| crystal | space group | theory | remark | result |
|---|---|---|---|---|
| tetragonal La2MgAg3Zn4 intermetallic | No. 115 | DFT-r2SCAN | - | mean Bader basin volume (La) 24.1 Å³; mean Bader basin volume (Mg) 7.8 Å³; mean Bader basin volume (Ag) 24.9 Å³; mean Bader basin volume (Zn) 20.7 Å³ |
| monoclinic zinc bisulfate (Zn(HSO4)2) | No. 14 | DFT-r2SCAN | - | mean Bader charge (Zn) 1.52 e; mean Bader charge (H) 0.67 e; mean Bader charge (S) 4.09 e; mean Bader charge (O) -1.38 e |
| tetragonal NiRh2Ir intermetallic | No. 99 | DFT-r2SCAN | - | magnetic moment 0.15 μB/atom |
| orthorhombic protactinium uranium oxide (PaU2O8) | No. 51 | DFT-r2SCAN | - | electrons per atom (filled shells, Pa 6d) 1.5; band centre from the valence band top (filled shells, Pa 6d) -4.68 eV; electrons per atom (filled shells, Pa 5f) 1.4; band centre from the valence band top (filled shells, Pa 5f) -3.41 eV; electrons per atom (filled shells, U 6d) 1.5; band centre from the valence band top (filled shells, U 6d) -4.75 eV |
| monoclinic cesium magnesium vanadium fluoride (Cs2Mg3VF12) | No. 12 | r2SCAN+U | - | magnetisation 0.042 T |
| orthorhombic titanium palladium nitride (Ti2PdN) | No. 63 | DFT-r2SCAN | - | plasma frequency 3.63 eV; rms Fermi velocity 3.74 ×10⁵ m/s; resistivity times mean free path 14.7 ×10⁻¹⁶ Ω m²; lowest plasma frequency 2.63 eV; highest plasma frequency 4.31 eV; resistivity times mean free path along best axis 11.3 ×10⁻¹⁶ Ω m² |
| triclinic ZnGaON | No. 1 | DFT-r2SCAN | - | volume 11.7 Å³/atom |
| Hf9Mo4Ni | P63/mmc | DFT-r2SCAN | - | calculated band gap 0.00 eV |
| merenskyite (palladium ditelluride) | - | r2SCAN+rVV10 | - | interband ε2 (0.5 eV) 82; interband ε2 (0.75 eV) 57; interband ε2 (1 eV) 46; interband ε2 (1.25 eV) 42; interband ε2 (1.5 eV) 43; interband ε2 (2 eV) 21 |
| tetragonal tantalum manganese iron boride (Ta2MnFe5B2) | No. 127 | DFT-r2SCAN | - | calculated band gap with spin-orbit coupling 0.00 eV |
| rhombohedral In4B6O15 | No. 146 | DFT-r2SCAN | - | bulk over shear modulus 1.99; longitudinal sound speed 5.64 km/s; transverse sound speed 3.09 km/s; mean sound speed 3.44 km/s; Debye temperature 434 K; minimum lattice thermal conductivity 1.2 W/(m K) |
| orthorhombic silver selenide (Ag3Se2) | No. 43 | DFT-HSE06 | - | calculated band gap 0.00 eV |
| orthorhombic ThFe2SiC | No. 63 | DFT-r2SCAN | metallic, and in good metals electrons carry most of the heat | bulk over shear modulus 1.61; longitudinal sound speed 5.55 km/s; transverse sound speed 3.24 km/s; mean sound speed 3.59 km/s; Debye temperature 435 K; minimum lattice thermal conductivity 1.1 W/(m K) |
| tetragonal PmCuOS | No. 129 | DFT-r2SCAN | - | electron effective mass 0.40 m_e |
| Nb14IrPd | Cmmm | DFT-r2SCAN | - | absorption of a small sphere in water (400 to 700 nm) 12 μm²/μm³; absorption of a small sphere in water (700 to 1350 nm) 3.1 μm²/μm³ |
| cubic rubidium nickel tin fluoride (Rb2NiSnF6) | No. 225 | r2SCAN+U | - | magnetic moment 0.00 μB/atom |
| triclinic C15H11ClN4 | No. 2 | r2SCAN+rVV10 | - | electron effective mass 6.30 m_e |
| FeSn2F11 | Ibam | r2SCAN+U | - | nearest neighbours (Fe–F) 1.91 Å; nearest neighbours (Sn–F) 1.95 Å |
| orthorhombic holmium cobalt silicide (HoCoSi2) | No. 63 | DFT-r2SCAN | - | interband ε2 (0.5 eV) 43; interband ε2 (0.75 eV) 33; interband ε2 (1 eV) 21; interband ε2 (1.25 eV) 16; interband ε2 (1.5 eV) 15; interband ε2 (2 eV) 10 |
| tetragonal holmium magnesium germanide (Ho2MgGe2) | No. 127 | DFT-r2SCAN | - | reflectance (450 nm) 48 %; reflectance (550 nm) 49 %; reflectance (633 nm) 47 %; reflectance (650 nm) 46 % |
| tetragonal Ta3NbFe2 intermetallic | No. 123 | DFT-r2SCAN | - | electrons per atom (filled shells, Ta 5d) 4.0; band centre from the Fermi level (filled shells, Ta 5d) -2.44 eV; electrons per atom (filled shells, Nb 4d) 4.4; band centre from the Fermi level (filled shells, Nb 4d) -2.07 eV; electrons per atom (filled shells, Fe 3d) 6.8; band centre from the Fermi level (filled shells, Fe 3d) -2.23 eV |
| orthorhombic rubidium titanium chloride (Rb3Ti2Cl9) | No. 36 | r2SCAN+U+rVV10 shifted to the HSE06 gap | - | refractive index at 589 nm (along a) 1.82; refractive index at 589 nm (along b) 1.80; refractive index at 589 nm (along c) 1.85 |
| hexagonal La3BeSbS7 | No. 173 | r2SCAN with spin–orbit coupling | - | valence spin splitting 0.00 meV; conduction spin splitting 0.00 meV |
| monoclinic barium yttrium bromide (BaYBr4) | No. 15 | r2SCAN+rVV10 | - | unscreened plasma energy of free electrons 1.73 eV; least unscreened plasma energy over polarisations 0.18 eV; lowest plasmon 1.92 eV; width of clear window above plasmon 3.67 eV; sunlight absorbed by an opaque piece 77 %; daylight through a 10 nm film 93 % |